barium strontium tin oxide (Ba4SrSn5O15) (space group R-3m) / DFT (r2SCAN) / E_form -2.46 eV per atom
AgPdSbS3 (space group P212121) / DFT (r2SCAN) / conduction-band density-of-states effective mass 1.8 m_e / NC (300 K) 5.8e+19 per cm³ / spacing of the two lowest CBs 0.13 eV / hole effective mass 1.2 m_e / density-of-states mass md* for holes 3.5 m_e / valence band effective density of states Nv at 300 K 1.6e+20 per cm³
yttrium manganese gallium carbide (YMn2Ga2C) (space group P4/mmm) / DFT (r2SCAN) / EFG tensor eigenvalue Vzz for Y -1.76 ×10²¹ V/m² / η of the EFG at Y 0.00 / EFG tensor eigenvalue Vzz for Mn -7.34 ×10²¹ V/m² / η of the EFG at Mn 0.26 / abs(CQ) for Mn 58.6 MHz / Mn NQR frequency ν_NQR (highest line) 17.3 MHz
Sr2InReO6 (space group P21/c) / r2SCAN shifted to the HSE06 gap / computed optical absorption onset relative to Eg 0.16 eV / photon energy at which the direct absorption coefficient reaches 10 μm⁻¹ 1.49 eV / direct-transition absorption coefficient α(589 nm) 1.1 per μm / maximum theoretical PV efficiency for a 0.5-micrometer-thick absorber (direct absorption only) 16.9 %
Bi2Te2S (space group R3m) / r2SCAN+rVV10 / hydrostatic pressure coefficient of the energy gap -76.8 meV/GPa / computed band gap volume deformation potential 2.35 eV / computed direct band gap deformation potential ∂Eg,dir/∂ln V 4.11 eV / bulk modulus (K) 30.6 GPa
potassium strontium orthovanadate (KSrVO4) (space group P2_12_12_1) / DFT (r2SCAN) / hydrostatic pressure coefficient of the energy gap 10.5 meV/GPa / computed band gap volume deformation potential -0.67 eV / computed direct band gap deformation potential ∂Eg,dir/∂ln V -0.63 eV / bulk modulus (K) 63.6 GPa
magnesium aluminum oxide (MgAl2O4) (space group Pnma) / DFT (r2SCAN) / energy separation between the two highest valence bands 0.12 eV
Ba2Pt3SbO12 (space group R-3m) / DFT (r2SCAN) / occupation n_5p per Sb atom 1.0 / centroid of the occupied Sb 5p PDOS (EF = 0) -5.12 eV / occupation n_2p per O atom 4.9 / centroid of the occupied O 2p PDOS (EF = 0) -3.19 eV